Calculated properties

At the r²SCAN+U level, F6FeMn in I4/mmm, #139 shows a FM stabilisation energy with both spin configurations on a common structure of -53.5 meV per magnetic atom, a Δ(E_AFM − E_FM) per +1% volumetric strain of 2.26 meV per magnetic atom, a relative volume excess of the ferromagnetic state over the antiparallel spin state of 0.62 %, a local moment size ratio m_FM/m_AFM of 1.01, a percentage loss of antiferromagnetic stabilisation energy (vs FM) under 1% tensile volumetric strain of 4.2 % and an energy difference E_FM − E_AFM at the same geometry of 54 meV per magnetic atom.
At the r²SCAN+U level, AgF5Ni in C2/c, #15 shows a FM stabilisation energy with both spin configurations on a common structure of -9.6 meV per magnetic atom, a Δ(E_AFM − E_FM) per +1% volumetric strain of -0.25 meV per magnetic atom, a local moment size ratio m_FM/m_AFM of 1.02 and a relative volume excess of the ferromagnetic state over the antiparallel spin state of -0.10 %.
At the r²SCAN+U level, NiO in Fm-3m shows a FM stabilisation energy with both spin configurations on a common structure of -111.9 meV per magnetic atom, a Δ(E_AFM − E_FM) per +1% volumetric strain of 3.35 meV per magnetic atom, a relative volume excess of the ferromagnetic state over the antiparallel spin state of 1.32 %, a local moment size ratio m_FM/m_AFM of 1.03, a percentage loss of antiferromagnetic stabilisation energy (vs FM) under 1% tensile volumetric strain of 3.0 % and an energy difference E_FM − E_AFM at the same geometry of 112 meV per magnetic atom.